Calculated properties

Crystal & Symmetry & Case & Theory & Remark & Result \\
\hline
BiSr$_{2}$F$_{2}$ & #139 & - & PBEsol & - & density of states within about 0.4 eV of the Fermi level 0.156 states/eV per atom \\
RhNaRb$_{2}$Br$_{6}$ & #164 & - & r2SCAN & - & volume 33.3 Å³/atom \\
AlInTe$_{3}$ & #14 & (0 1 0) surface, 12.2 Å thin film & PBEsol+D3(BJ) & - & ionization energy 5.43 eV \\
PtSn$_{3}$S$_{8}$ & #10 & - & SevenNet-l3i5+D3(BJ) (machine-learned potential) & without LO-TO splitting & top optical phonon 316 cm-1 \\
HfZrAg & I4mm & - & HISS & - & density of states within about 0.2 eV of the Fermi level 0.304 states/eV per atom; mean Fermi velocity 5.758 10⁵ m/s \\
HgSbTeI & #8 & (0 1 0) surface, 6.4 Å thin film & r2SCAN & - & surface energy 0.36 J/m2 \\
Ag$_{3}$Cs$_{3}$AsP & #160 & - & HSE06 & - & volume 33.4 Å³/atom \\
Cu2Al2STe3 & C2 & Sb substituting for S, 1 in 4 & PBEsol & - & substitution energy 2.11 eV \\
hexagonal holmium sesquioxide & - & - & HISS & not the ground state & net moment 1.60 μB/atom \\
ordered In$_{0.5}$Ga$_{0.5}$S$_{0.25}$Se$_{0.75}$ & #6 & - & r²SCAN+D3(BJ) & - & mean distance from Ga to its 4 nearest neighbours 2.470 Å \\
Sc$_{2}$LaNO$_{2}$ & #164 & - & PBEsol & - & calculated band gap 0.00 eV \\
ordered Sn$_{1.5}$Si$_{0.5}$S$_{3}$ & #146 & - & GW (G0W0 from HSE06) & - & calculated band gap 1.53 eV \\